Calculations on GaBAs₂ (P-4m2, No. 115) (ε_biax = -2.4% in the (001) plane) with MS2 yield an average volume per atom of 17.4 Å³/atom. With r2SCAN meta-GGA, we obtain for AgAl₃ (P4/mmm, No. 123) an average volume per atom of 16.3 Å³/atom.